First-principles data

## gaseous SnCl3(OMe), name: trichloro(methoxo)tin
ωB97X-D3(BJ) results
largest Cl–Sn–O bond angle: 110 deg